Relaxed structures from a DFT study of the gas-phase insertion BBr3 + SiF2 → BBr2SiBrF2

They can include metastable forms and fragments. Learned potentials proposed many of the starting structures.

A free molecule (1 B, 3 Br, 2 F and 1 Si atoms, singlet), relaxed in ωB97X-D3(BJ):
7
pbc="F F F"
F 1.867 -0.29 0.906
Si 0.408 -0.642 0.393
F -0.364 -1.296 1.615
Br 0.57 -2.125 -1.206
B -0.535 0.967 -0.32
Br -2.41 1.096 -0.169
Br 0.463 2.291 -1.22
